First-principles data

With DFT-r2SCAN, we obtain for B14Se5 (Cm) an ε<sub>∞</sub> (r2SCAN) of 6.29.
With DFT-r2SCAN, we obtain for lithium tetrabromogallate (P2<sub>1</sub>/c, No. 14) an ε<sub>∞</sub> (r2SCAN) of 3.25.